DFT results

Ca$_2$CdAs$_2$ (Cmc2$_1$), neutral As vacancy (6-fold site), 30-atom cell, from the pure elements | r²SCAN (remark: doubtful) | defect formation enthalpy ΔH$_f$ 2.81 eV
(010)-oriented PtNiCu$_2$Al$_6$ surface (Cm), 8.3 Å film | HSE06 | calculated band gap 0.00 eV
iron monosilicide (Pm$\bar{3}$m), substitutional In impurity at the Fe site, 1 in 16 | r²SCAN | density of states within about 0.4 eV of the Fermi energy 0.634 states/eV per atom
BaTeSe$_2$ (C2/c) | r²SCAN | CBM effective mass 0.32 m₀
FeCoNi$_2$ (Pm) | r²SCAN | average distance d$_{avg}$ from Co to the 12 nearest atoms 2.498 Å
(11$\bar{2}$0)-oriented AgCu$_3$Al$_2$ surface (P3m1), 5.5 Å film | PBEsol (remark: doubtful: this method may have relaxed the cell to another structure than the given one) | specific surface energy 1.33 J/m^2
CuAgGa$_2$Se$_4$ (I$\bar{4}$) | PBEsol | V/N 22.9 Å3/atom
Y$_2$VAsO$_8$ (I$\bar{4}$) | HSE06 (remark: doubtful) | CBM effective mass 3.50 m₀